Calculated properties

| formula | space group | system | method | remark | defect–dislocation binding energy for q = +1, positive for attraction [eV] |
|---|---|---|---|---|---|
| GaAs | F-43m | Li interstitial at the As-core Lomer dislocation, Burgers vector 1/2⟨110⟩, line along ⟨110⟩, glide plane (001), core structure: 5/7 ring, one defect per 16.0 Å of line | DFT (r2SCAN) | this method missed its lab check in Si; may be much too strong, as the cell's other dislocations add to the shear; only the best place tried, as it's hardly bound or is repelled; the clean dislocation would itself be charged; includes the potential of a charged line, which depends on the cell; the crystal between the cell's cores is strongly sheared | -0.01 |